First-principles data

We ran HSE06//r2SCAN+rVV10 on initially bare Si(100), with buckled dimers (p(2×2)), after adsorbing 5.1 HF per nm² (1.18 nm² cell) (remark: a rebuilt layer, which a real surface needn't reach; r2SCAN+rVV10 missed its lab check on level shifts) and found that its E_VBM − E_vac of the slab is -6.08 eV and its E_CBM − E_vac of the slab is -4.25 eV.
When the etch step (*N)2(*NH)Si(OH) + HCl(g) → (*N)2(*NH)SiCl + H2O(g) (HCl replacing OH) on β-Si3N4(0001) with a mixed termination of 6.0 OH nm⁻² and 6.0 NH nm⁻² (periodic slab with a lateral area of 1.50 nm²) is calculated with r2SCAN+rVV10 (remark: one edge is a state of the slab's back; the surface is metastable, as it has a lower form), the highest occupied level of the slab relative to the vacuum level before reaction is -6.62 eV, the position of the slab's lowest empty level prior to reaction, with the vacuum level set to zero is -1.99 eV and the slab HOMO energy vs. vacuum after reaction, with any gas-phase product removed is -6.57 eV.
When a full inhibitor layer of butyltrihydroxysilane (bound by Si(nBu)(OH)3 + H* → SiC4H11O2* + H2O) on a-SiO2 with a surface OH coverage of 4.1 per nm² (grafting density 2.8 molecules/nm², 1.45 nm² simulation cell) is calculated with r2SCAN+rVV10 (remark: one patch of a glass that a learned potential made; the slab has a lower form), the highest occupied state of the slab referenced to the vacuum level is -7.01 eV and the conduction-band edge of the slab with respect to the vacuum level is -1.97 eV.